{"compound": "orthorhombic Mn3Ni5", "space_group": "Cmmm, No. 65", "method": "r2SCAN", "formation energy [eV atom⁻¹]": -0.22}
{"compound": "La3Th2UN6", "space_group": "C2/m", "method": "r2SCAN", "formation energy [eV atom⁻¹]": -1.67}
{"compound": "orthorhombic Rb2AgHgBr5", "space_group": "Cmc21, No. 36", "method": "r2SCAN+rVV10", "formation energy [eV atom⁻¹]": -1.16}
{"compound": "Ca2MgGa2", "space_group": "C2/m", "method": "r2SCAN", "formation energy [eV atom⁻¹]": -0.43}